Computed values

| formula | symmetry | functional | result |
|---|---|---|---|
| Sr2Ru2O9 | P-1 | DFT (r2SCAN) | area-weighted mean surface energy from the Wulff construction 0.24 J m⁻²; percentage of total facet area from the dominant form in the equilibrium morphology 61 %; flatness of the Wulff polyhedron 3.48; elongation of the equilibrium morphology 1.05; equilibrium crystal shape (ECS) sphericity Ψ 0.71; formation energy at a particle size of 5 nm -1.583 eV/atom |
| BaTb2O4 | Pnma | DFT (r2SCAN) | D_calc 7.81 g/cm3; energy relative to the most stable decomposition products -30 meV per atom |
| KTiW6Si14N28 | P-6 | r²SCAN+rVV10 | E_form -1.2 eV/atom |
| K2LaSb4O12Cl | R-3 | r²SCAN+rVV10 | magnetic moment 0.0 μB per atom |
| Ti6O | P-31c | DFT (r2SCAN) | B0 141 GPa |
| NbPd2Pt | Pmn21 | DFT (r2SCAN) | D_calc 13.51 g/cm3; energy relative to the most stable decomposition products -12 meV per atom; cohesive energy 5.65 eV/atom; DOS at the Fermi level 0.43 per eV per atom |
| NbSbO5 | Cc | r²SCAN+rVV10 | shear modulus μ 81 GPa; modulus of elasticity 203 GPa |
| Tb2FeSi2 | C2/m | DFT (r2SCAN) | D_calc 7.30 g/cm3; DOS at the Fermi level 0.45 per eV per atom |